First-principles data

* InRuCe$_2$O$_6$ (P4/mmm): DFT-PBEsol (remark: doubtful) cell volume per atom 12.8 Å^3/atom
* Zr$_3$Ge$_3$N$_8$ (R3), +0.8% biaxial strain in the (0001) plane: DFT-PBE length of lattice vector a 10.17 Å, lattice parameter c 6.504 Å, ρ 5.165 g/cc, average nearest-neighbor distance 1.920 Å, shortest N–X distance (X in the first shell) 1.858 Å, first-shell N bond distance (max.) 2.092 Å
* rock-salt AgCl (Fm$\bar{3}$m), +1.12% shear strain between [110] and [001]: RPBE+D3 strain energy 0.030 meV/atom, τ 0.037 GPa
* In$_5$PS$_4$Cl$_2$ (Amm2): DFT-PBE hole eff. mass (directional harmonic avg.) 0.300 mₑ